First-principles data

## GaN, (As_{N} + H_{i}) complex, charge 0, spin 1/2, about Cs symmetry, nucleus: N with 1 H at 1.06 Å and 3 Ga at 1.90 Å, 2.87 Å from the atom with the most spin
hybrid DFT (HSE06) results
remark: this charge is never the stable one
integrated p spin density inside the atomic PAW sphere: 0.114 electrons

## rutile GeO2 (space group P4_2/mnm, #136), (Al_{Ge} + Al_{Ge}) complex, charge 0, spin 1, about Cs symmetry, nucleus: O with 2 Ge at 1.88 Å and 1 Al at 1.89 Å, 2.65 Å from the atom with the most spin, mean of 2 alike
hybrid DFT (HSE06) results
integrated p spin density inside the atomic PAW sphere: 0.044 electrons

## tetragonal TiSrO3, Co_{Ti} center, charge -2, spin 3/2, about Ci symmetry, nucleus: O with 1 Ti at 1.81 Å, 1 Co at 2.05 Å and 4 Sr at 2.70 to 2.79 Å, 2.05 Å from the atom with the most spin, mean of 6 alike
hybrid DFT (HSE06) results
remark: some of the distortion may be the host's own
integrated p spin density inside the atomic PAW sphere: 0.028 electrons

## AlN, Ca_{Al} center, charge +1, spin 1, about Cs symmetry, nucleus: N with 4 Al at 1.86 to 1.91 Å, 2.8 Å from the atom with the most spin, mean of 2 alike
hybrid DFT (HSE06) results
integrated p spin density inside the atomic PAW sphere: 0.044 electrons

## 4H-SiC, (Be_{Si} + Ga_{Si}) complex, 4H polytype, charge 0, spin 1/2, on the hexagonal site of Si and the hexagonal site of Si, about C1 symmetry, nucleus: Be with 3 C at 1.78 to 1.89 Å, part of the defect, 1.89 Å from the atom with the most spin
hybrid DFT (HSE06) results
remark: not fully relaxed; probably depends on the cell's size
integrated p spin density inside the atomic PAW sphere: 0.021 electrons

## BN (space group F-43m, #216), (C_{B} + V_{B}) complex, charge -1, spin 1/2, about Cs symmetry, nucleus: N with 3 B at 1.47 to 1.48 Å, 2.75 Å from the atom with the most spin, mean of 2 alike
hybrid DFT (HSE06) results
integrated p spin density inside the atomic PAW sphere: 0.057 electrons

## monoclinic ZrO2 (space group P2_1/c, #14), (Hf_{Zr} + O_{i}) complex, charge +1, spin 1/2, about C1 symmetry, nucleus: O with 1 Hf at 2.05 Å, 2 Zr at 2.09 to 2.15 Å and 1 O at 2.32 Å, 2.32 Å from the atom with the most spin
hybrid DFT (HSE06) results
remark: this charge is never the stable one
integrated p spin density inside the atomic PAW sphere: 0.082 electrons

## ordered Hf0.5Zr0.5O2 (space group Pc, #7), (F_{O} + Si_{Hf}) complex, polar orthorhombic phase, Hf and Zr in alternate (001) planes, charge 0, spin 1/2, on the O site with 2 Hf and 1 Zr at a mean 2.11 Å, about C1 symmetry, nucleus: O with 1 Si at 1.72 Å, 2 Zr at 2.28 to 2.30 Å and 1 Hf at 2.34 Å, 1.72 Å from the atom with the most spin
hybrid DFT (HSE06) results
remark: this charge is never the stable one
integrated p spin density inside the atomic PAW sphere: 0.035 electrons